Compound  Space group  Method  Result
Mg2Ir3PtSi4  P-4m2  r²SCAN  V_zz(Mg) 1.23 ×10²¹ V/m²; asymmetry parameter of the electric field gradient at Mg 0.01; magnitude of C_Q(Mg) 5.93 MHz; highest pure quadrupole resonance frequency of magnesium 1.78 MHz
Na2LiP3O9·4H2O  P-1  r²SCAN  energy offset between the first and second valence bands 0.00 eV
Li3LuSb2  P-3m1  r²SCAN  Li–Sb nearest-neighbor distance 2.70 Å; nearest-neighbour Li–Li distance 2.80 Å; Lu–Sb nearest-neighbor distance 3.12 Å
Pb4Bi2S7  R-3m  r2SCAN+rVV10  effective mass of conduction electrons within the a–b plane 0.21 m₀
Mg2MnB6  Pbam  r²SCAN  stiffness coefficient c44 110 GPa; stiffness coefficient c55 124 GPa; stiffness coefficient c66 211 GPa
Mn4CoIrSi2  P-4m2  r²SCAN  free-carrier plasma energy without interband screening 2.76 eV; lowest principal unscreened plasma frequency 1.47 eV; ħω of the lowest plasmon 20.90 eV; solar absorptance α_s (opaque) 48 %; T_vis of a 10 nm film 20 %; hyperbolic spectral bandwidth Δ(ħω) 0.00 eV
Ti5As3  Pnma  r²SCAN  mean atoms-in-molecules (AIM) charge on Ti 1.08 e; mean atoms-in-molecules (AIM) charge on As -1.81 e
Ca2ZrSnO6  R3  r²SCAN  effective hole mass parallel to the ab plane 5.3 m₀; hole effective mass along c 7.5 m₀
Y3Zn8In  R3m  r²SCAN  N_4d(E_F) of Y in states/(eV·Y atom) 1.12; N_3d(E_F) of Zn in states/(eV·Zn atom) 0.012; N_5s(E_F) of In in states/(eV·In atom) 0.073; N_5p(E_F) of In in states/(eV·In atom) 0.28
ScCu5Ga7  Imm2  r²SCAN  abs. cross section per particle volume (small sphere in water, 400–700 nm) 9.1 μm²/μm³; abs. cross section per particle volume (small sphere in water, 700–1350 nm) 3.6 μm²/μm³
MnVS3  P21/m  r²SCAN  Mn 3d orbital occupancy per atom 5.3; band center ε_3d − E_F of occupied Mn states -3.46 eV; V 3d orbital occupancy per atom 3.7; band center ε_3d − E_F of occupied V states -2.20 eV; S 3p orbital occupancy per atom 4.7; band center ε_3p − E_F of occupied S states -3.60 eV
Mg2Mn2Ta2O9  P-3c1  r2SCAN+U  effective mass of electrons 1.70 m₀
Hf3Pd4P4  Pm  r²SCAN  Hf 5d orbital occupancy per atom 3.1; band center ε_5d − E_F of occupied Hf states -3.51 eV; Pd 4d orbital occupancy per atom 9.2; band center ε_4d − E_F of occupied Pd states -4.05 eV; P 3p orbital occupancy per atom 3.8; band center ε_3p − E_F of occupied P states -4.47 eV
RbAuTe  Pmma  r2SCAN+rVV10  calculated band gap E_g 1.17 eV
Ba2Mg4InGa3  P-4m2  r²SCAN  magnitude of C_Q(In) 252 MHz; highest pure quadrupole resonance frequency of indium 41.9 MHz
Ta2NbIr  Fm-3m  r²SCAN  N_5d(E_F) of Ta in states/(eV·Ta atom) 0.20; N_4d(E_F) of Nb in states/(eV·Nb atom) 0.27; N_5d(E_F) of Ir in states/(eV·Ir atom) 0.16
La8Ir3AsTe4  R-3m  r2SCAN+rVV10  volume per atom 30.6 Å3/atom
Au2AgAl  Imm2  r²SCAN  CIE L* 87; CIE 1976 a* coordinate 1; b* (CIELAB color) 8; metric chroma C*_ab 8
Tl3PrY2Te6  C2/m  r2SCAN+rVV10  volume per atom 34.9 Å3/atom
GaRhS3  Pnma  r²SCAN  hull distance 0.0 meV per atom; cohesive energy 4.15 eV per atom; ρ 4.27 g/cm³
ScCo2SiC  Cmcm  r²SCAN  magnitude of C_Q(Co) 44.6 MHz; highest pure quadrupole resonance frequency of cobalt 9.49 MHz; V_zz(Si) 2.92 ×10²¹ V/m²; asymmetry parameter of the electric field gradient at Si 0.20; V_zz(C) -2.95 ×10²¹ V/m²; asymmetry parameter of the electric field gradient at C 0.57
Cs2NpNb3O12  R-3m  r²SCAN  energy offset between the first and second valence bands 0.01 eV
BaIn2  Imma  r²SCAN  nearest-neighbour In–In distance 3.01 Å; Ba–In nearest-neighbor distance 3.56 Å
Nb6Cr5Fe  Immm  r²SCAN  resistivity–mean free path product along the worst axis 10.8 ×10⁻¹⁶ Ω m²; current spin polarization -1 %